DFT results

crystal  symmetry  case  method  remark  result
bare zinc-blende ZnS(110)  -  intact adsorbed acetic acid, θ = 0.82 nm⁻²  r²SCAN on r²SCAN+rVV10 geometries  -  change in vacuum level on adsorption (after minus before) -0.64 eV
amorphous indium-zinc oxide (1:3 In:Zn)  -  In atom (bonded to 5 O; 3.63 Å from the defect) at an O vacancy with one H 3.2 Å away (charge -1; as H on metal; the missing O was bonded to 4 Zn; the metals nearest to the vacant site are Zn at 1.5 Å, Zn at 1.6 Å, Zn at 2.0 Å, Zn at 2.7 Å and Zn at 3.2 Å)  DFT (r2SCAN)  not checked against measurements; a learned potential made the glass; it may ionize in a larger cell; metals trap two of the electrons, and in HSE06 such forms are almost never as stable as charge +1; without the cell's charged background, about 0.2 eV higher per unit of positive charge; with the core hole its sign may differ  initial-state indium 1s core-electron binding energy minus its mean value in the film without defects 0.10 eV; initial-state chemical shift of the In 1s XPS binding energy from the same atom's defect-free value -0.01 eV
Ru(0001) with a quarter monolayer of atomic oxygen adsorbed at hcp hollows in a (2×2) arrangement  -  C atom (bonded to 3 H and C; C-C 1.51 Å) of intact adsorbed Hf(NEtMe)4, θ = 0.57 nm⁻²  RPBE ΔSCF on r²SCAN+rVV10 geometries  its lab check passed, but had no case like this  binding energy of the C 1s photoemission line (zero at the Fermi level, calibrated using one measured line) 284.56 eV
monoclinic hafnium(IV) oxide  P21/c, no. 14  Sn replacing Hf next to Sn replacing Hf, charge +1, spin 1/2, about C1 symmetry, nucleus: O with 3 Hf at 2.03 to 2.16 Å, 2.83 Å from the atom with the most spin  hybrid DFT (HSE06)  -  isotropic ¹⁷O HFCC -6.44 MHz; anisotropic ¹⁷O hyperfine coupling constant b (A∥ = a + 2b) -7.66 MHz; eQV_zz/h at the ¹⁷O nucleus -1.17 MHz; asymmetry of the EFG tensor 0.61; Voronoi atomic spin population ρ 0.043 electrons; l = 0 projected spin population in the atom's PAW sphere 0.001 electrons